{"formula": "TiI3 adsorbed on Si-terminated C49-TiSi2(021) (axes a < c < b)", "xc": "rev-vdW-DF2", "shortest Ti-Si distance (adsorbate Ti, surface Si) [Å]": 2.46, "shortest bond between an Ti atom of the adsorbate and an Ti atom of the surface [Å]": 3.06, "shortest I-Ti distance (adsorbate I, surface Ti) [Å]": 3.07, "max. Ti-I bond length (adsorbate) [Å]": 2.78}
{"formula": "TiBr4 on clean NiSi(010) (Pnma setting, b the shortest axis)", "case": "intact molecule, surface coverage 0.89 nm^-2", "xc": "r2SCAN+rVV10", "remark": "the thin slab distorts; the surface is metastable, as it has a lower form; at best metastable, as a reacted form is lower in r2SCAN+rVV10", "shortest adsorbate–surface Ti–Si distance [Å]": 2.58, "shortest adsorbate–surface Br–Ni distance [Å]": 2.42, "shortest adsorbate–surface Br–Si distance [Å]": 2.37, "largest Br-Ti bond length change, adsorbed minus free molecule [Å]": 0.368}